[NiF3(OH)(H2O)2]²⁻ anion in water, distorted octahedral, triplet by B3LYP-D4/C-PCM with no outer waters (remark: a species may have a lower form) => minimum bond length r_min(Ni–F) 1.971 Å, maximum Ni–F bond length 2.034 Å, Ni–OH distance 2.038 Å, min. Ni–water bond length 2.323 Å, longest Ni–O(H2O) bond 2.372 Å